[r2SCAN+rVV10] slab model of the monoclinic HfO2 (011) surface (P21/c, free-standing, 8 cation layers), each face losing 1 O per 37 Å² and gaining 2 F for every O lost (remark: not checked against measurements; the k-mesh can miss a band edge): electron affinity (from the bulk band edge, mean of both faces) = 3.75 eV
[one-shot HSE06 on r2SCAN+rVV10 orbitals and geometries] freestanding ZrO2 membrane with (101) faces and 8 cation layers, derived from the polar oIII polymorph (Pca2_1), polar axis: c, cell: 1x2 (74 Å²), adsorbates: OH⁻ (positive face) and H⁺ (negative face), pairs per cell: 3 (remark: not checked against measurements; sensitive to the arrangement of H; the k-mesh can miss a band edge): electron affinity (from the bulk band edge, polarization's positive face) = 1.59 eV, electron affinity (from the bulk band edge, polarization's negative face) = 0.68 eV
[one-shot HSE06 on r2SCAN+rVV10 orbitals and geometries] slab model of the monoclinic Hf0.5Zr0.5O2 (110) surface (P21/c, free-standing, 4 cation layers), Hf planes alternating with Zr planes, no capping or adsorbates (remark: not checked against measurements; the k-mesh can miss a band edge): electron affinity (from the bulk band edge, mean of both faces) = 1.43 eV
[one-shot HSE06 on r2SCAN+rVV10 orbitals and geometries] a free-standing (010) film of 8 cation layers cut from brookite (Pbca) TiO2, indexed on a 9.2 × 5.4 × 5.1 Å cell, bare (remark: not checked against measurements; one-shot gaps come out too wide in this compound; the k-mesh can miss a band edge): electron affinity (from the bulk band edge, mean of both faces) = 3.91 eV